First-principles data

* 3C-SiC, iridium replacing silicon, 3C polytype, charge 0, spin 1/2, about Cs symmetry, nucleus: C with 4 Si at 1.88 to 1.89 Å, 4.77 Å from the atom with the most spin, mean of 2 alike, the 4th highest in isotropic coupling's size of 4 such: PBEsol on HSE06 geometries (remark: probably depends on the cell's size) ¹³C isotropic hyperfine parameter a_iso 10.3 MHz, ¹³C anisotropic hyperfine parameter b (A∥ = a + 2b) 0.49 MHz, Voronoi atomic spin population ρ 0.007 electrons